First-principles data

Ag3Te2S [Cmcm]
functional: r²SCAN+rVV10
volumetric mass density: 6.39 g/cm3
decomposition energy (negative if stable): 53 meV per atom
E_coh per atom: 2.96 eV per atom
total DOS at the Fermi energy: 0.29 per eV per atom